Calculated properties

## BGaNP [#156]
DFT (r2SCAN) results
remark: without LO-TO splitting
highest phonon wavenumber at q = 0 (without LO–TO splitting): 1046 cm-1

## H6LaRh [#166]
DFT (LDA) results
remark: without LO-TO splitting
highest phonon wavenumber at q = 0 (without LO–TO splitting): 1934 cm-1

## TaPt2Ni [I4/mmm]
DFT (PBEsol) results
remark: without LO-TO splitting
highest phonon wavenumber at q = 0 (without LO–TO splitting): 199 cm-1

## Co3GaSc2 [#166], [1-100] axis strained by +1%, remaining dimensions unchanged
DFT (PBEsol) results
remark: without LO-TO splitting
highest phonon wavenumber at q = 0 (without LO–TO splitting): 346 cm-1